First-principles data

- SrPt$_{2}$SiGe (I4mm): HSE06 (remark: without LO-TO splitting) highest zone-center phonon frequency 309 cm⁻¹
- Zr$_{8}$W (I4/mmm): r2SCAN (remark: without LO-TO splitting) highest zone-center phonon frequency 184 cm⁻¹